* C16H14N2OS (space group P21): hybrid DFT (HSE06) calculated smallest valence-to-conduction band separation at the same k-point 2.65 eV, calculated band gap including spin-orbit coupling 2.65 eV
* AuNiZr$_{4}$ (space group P4/mcc, no. 124): DFT (r2SCAN) Zr 4d orbital occupancy per atom 3.1, mean energy of the filled zirconium 4d states measured from the Fermi level -1.45 eV, Ni 3d orbital occupancy per atom 8.8, mean energy of the filled nickel 3d states measured from the Fermi level -2.47 eV, Au 5d orbital occupancy per atom 9.5, mean energy of the filled gold 5d states measured from the Fermi level -5.75 eV